First-principles data

* kagome-staircase nickel orthovanadate: r2SCAN+U mass density 4.85 g/cm³, ΔE vs. competing phases -24 meV atom⁻¹; vs expt.: density 4.86 g/cm³ (powder, X-ray density, X-ray and neutron diffraction)
* triclinic ReYNSeF₂ [P1]: r2SCAN+rVV10 mass density 6.89 g/cm³, ΔE vs. competing phases 336 meV atom⁻¹, atomization energy per atom 5.68 eV/atom